Calculated properties

With SevenNet-l3i5 (machine-learned potential), we obtain for BaGeInZn2 in Imm2 a volume per atom of 24.3 Å³ per atom.
Calculations on Ag2La2O5 in C2/m (-4.5% biaxial strain in the (100) plane) with HSE06 yield a calculated band gap of 0.00 eV.
With PBEsol, we obtain for Al4Ge2La3 in P-62m a lowest Γ-point phonon frequency excluding acoustic modes (imaginary reported as negative) of 77.15 cm⁻¹.
Calculations on Bi2InTl in I-42d with r2SCAN yield a lowest Γ-point phonon frequency excluding acoustic modes (imaginary reported as negative) of 10.14 cm⁻¹.
With rVV10, we obtain for TiSn2Se6 in C2/m a density of states within about 0.2 eV of the Fermi energy of 0.365 states/eV per atom.
With LDA+SOC, we obtain for SSeSr4Te2 in Cmmm a volume per atom of 31.2 Å³ per atom.
Calculations on SrCaPd2Si2 in P4mm with HSE06 yield a density of states within about 0.2 eV of the Fermi energy of 0.543 states/eV per atom, a modulus of rigidity (Hill average) of 32.12 GPa, a Young's modulus (Voigt–Reuss–Hill average) of 81.11 GPa, an elastic stiffness c11 of 116.0 GPa, an elastic stiffness c12 of 23.17 GPa and an elastic stiffness c13 of 40.49 GPa.
Calculations on Al3GaLa2 in Pmm2 (on the lattice of La2Al3Si) with PBEsol yield an intrinsic resistivity at 300 K of 44.4 μΩ-cm.